Calculated properties

Formula	Space group	Case	Method	Remark	Result	experiment
KNaH2	P4/mmm	-	DFT (PBEsol)	-	Hill shear modulus 14.06 GPa; VRH Young's modulus 33.68 GPa; formation energy referenced to the Fm-3m phases of KH and NaH 50.55 meV atom⁻¹; Hill-averaged Poisson ratio 0.198; longitudinal wave speed c_L in a polycrystal 5.043 km s⁻¹; polycrystalline shear wave velocity 3.095 km s⁻¹	-
cubic SnWO4	-	In dopant on a Sn site (InSn), 1 in 4	DFT (PBEsol)	-	calculated maximum bandgap in the neighbourhood of the Fermi energy 1.509 eV; calculated highest occupied to lowest unoccupied eigenvalue gap 0.433 eV	undoped SnWO4 (β (cubic), P213): band gap = 2.7 eV (direct, approximate)
IrY2Si	C2	Au dopant on an Ir site (AuIr), 1 in 7	hybrid DFT (HSE06)	-	electronic density of states near the Fermi level (within about 0.4 eV) 0.579 states/eV per atom	-
InHf6Sb	Pm-3	Sn dopant on a Sb site (SnSb), 1 in 4	DFT (r2SCAN)	-	unit-cell parameter a 5.561 Å; average distance from the impurity site to the 12 nearest atoms 3.121 Å; relative change in volume per atom 0.132 %	-
Pd3V2	P21/m	-	PET-OMat-S (machine-learned potential)	-	cell volume per atom 14.5 Å³ per atom	-
calcium tungsten oxide (CaWO4)	I41/a	-	DD-PBE0	-	calculated maximum bandgap in the neighbourhood of the Fermi energy 6.913 eV; calculated highest occupied to lowest unoccupied eigenvalue gap 6.913 eV	-
Zn3Cd2SSe4	R3m	neutral Cd vacancy (VCd) (next to 4 Se), 30-atom cell, from the pure elements	r2SCAN+D3(BJ)	doubtful: it includes the strain energy of another functional's geometry	energy of formation 3.51 eV	-
RuFe5Ti3Si3	Imm2	-	DD-RSH-CAM	-	calculated band gap 1.69 eV	-
Sr2SbSnP	P21/m	(010)-oriented surface, 13.2 Å film	hybrid DFT (HSE06)	-	calculated direct band gap 0.864 eV	-
Au3RhCa4	R-3m	(10-10)-oriented surface, 5.7 Å film	DFT (r2SCAN)	-	surface energy 0.77 J/m²	-
Ga7P3As4	R3	Bi dopant on an As site (BiAs) (site 2 of 2), 1 in 8	DFT (r2SCAN)	-	unit-cell parameter a 10.51 Å; unit-cell edge length c 9.729 Å; average distance from the impurity site to the 4 nearest atoms 2.643 Å; relative change in volume per atom 2.419 %	-
GaRh2YSi	P4/nmm	(100)-oriented surface, 4.1 Å film	hybrid DFT (HSE06)	doubtful	WF 4.10 eV	-
Ba2As	Fm-3m	(110)-oriented surface, 8.2 Å film	vdW-DF2	-	electronic density of states near the Fermi level (within about 0.2 eV) 1.029 states/eV per atom	-
Nb4Pt	Fmmm	-	DFT (PBEsol)	-	cell volume per atom 16.9 Å³ per atom	-
RhMg2Ca	Cmcm	neutral Rh vacancy (VRh), 32-atom cell	DFT (PBEsol)	-	electronic density of states near the Fermi level (within about 0.4 eV) 0.504 states/eV per atom	-
Sc4Y	I4/mmm	(110)-oriented surface, 7.0 Å film	rev-vdW-DF2	-	calculated band gap 0.00 eV	-